DFT results

Q: What does LDA give for the (10-10) surface of Ti3AsSe3 (space group P63/m) (8.5 Å film)?
A: The WF is 4.60 eV.

Task: estimate the r2SCAN result for the (100) surface of Sr2PtI (space group P21/m) (12.3 Å film).
Answer: WF 2.15 eV

Q: What does PBEsol give for a (010)-oriented TaRhP surface (space group Pnma) (3.7 Å thin film)?
A: The WF is 4.74 eV.

Task: estimate the HSE06 result for a film with its surfaces parallel to the (0001) planes of Mn3Co (ca. 8 Å thick, outermost cobalt exchanged for iridium).
Answer: WF 5.18 eV

Task: estimate the PBEsol result for a (0001)-oriented Sr3RhN3 surface (space group P63/m) (13.1 Å thin film).
Answer: WF 2.92 eV

Q: What does HISS+SOC give for a (001)-oriented Ta2Ru surface (space group I4/mmm) (4.8 Å thin film) (remark: doubtful)?
A: The WF is 3.78 eV.

Q: What does r2SCAN+rVV10+SOC give for the (0001) surface of Pt2AuSn4 (space group R-3m) (9.2 Å film)?
A: The WF is 4.13 eV.

Task: estimate the HSE06 result for a (001)-oriented Nb3WMo2 surface (space group Imma) (6.8 Å thin film).
Answer: WF 4.74 eV

Q: What does HSE06 give for a (001)-oriented Ti8Ir2Ga surface (space group C2/m) (11.9 Å thin film)?
A: The WF is 3.48 eV.

Q: What does r2SCAN+SOC give for a (10-10)-oriented Mg6In2Ga surface (space group P-62m) (6.9 Å thin film)?
A: The WF is 3.99 eV.

Q: What does r2SCAN give for a (010)-oriented Y2FeNiGe4 surface (space group Amm2) (10.2 Å thin film) (remark: doubtful: the cells may differ in a second way, such as a distortion that only some of them made, so their differences needn't come from the stated change)?
A: The WF is 4.21 eV.

Task: estimate the r2SCAN result for the (11-20) surface of Sr3Ca5 (space group R-3m) (10.0 Å film).
Answer: WF 2.70 eV

Q: What does r2SCAN+D3(BJ) give for a (311)-oriented L12 VRh3 surface (4.5 Å thin film)?
A: The WF is 4.87 eV.

Task: estimate the HSE06 result for a (100)-oriented SrCa2Pd2 surface (space group P4/mbm) (11.8 Å thin film).
Answer: WF 2.95 eV

Q: What does r2SCAN+rVV10 give for a (11-20)-oriented Ru2CoNi2Al3 surface (space group R3m) (8.2 Å thin film)?
A: The WF is 4.91 eV.

Task: estimate the r2SCAN result for a film with its surfaces parallel to the (100) planes of Ta8Pd (ca. 10 Å thick, outermost tantalum exchanged for niobium).
Answer: WF 3.61 eV

Task: estimate the HISS result for a (110)-oriented Fe4ZnGa surface (space group C2/m) (10.5 Å thin film).
Answer: WF 3.75 eV

Task: estimate the HSE06 result for a (110)-oriented CaLaAuZn surface (space group F-43m) (7.7 Å thin film).
Answer: WF 2.90 eV

Task: estimate the r2SCAN+SOC result for a (100)-oriented Nb5Sn surface (space group Cmmm) (9.2 Å thin film).
Answer: WF 4.62 eV

Q: What does vdW-DF-cx give for a (11-20)-oriented Ca2Cu3 surface (space group P-3m1) (8.2 Å thin film)?
A: The WF is 2.73 eV.

Q: What does BEEF-vdW give for a (010)-oriented Ca3Ni2Sn4 surface (space group C2/m) (4.6 Å thin film)?
A: The WF is 3.80 eV.

Task: estimate the SCAN+rVV10 result for a film with its surfaces parallel to the (110) planes of Pd8In (slab thickness ca. 12 Å, Miller indices {100} in the underlying cubic lattice, Pt substitution at the outermost Pd positions).
Answer: WF 5.85 eV

Task: estimate the r2SCAN result for a (110)-oriented Ta2WMn surface (space group Fm-3m) (6.6 Å thin film) (remark: doubtful).
Answer: WF 4.80 eV

Task: estimate the HSE06 result for a (110)-oriented ZrRhZnIn surface (space group F-43m) (4.6 Å thin film).
Answer: WF 4.19 eV